Calculated properties

When MoRh9 (P-6m2) is calculated with r²SCAN, the energy of formation is -0.01 eV/atom.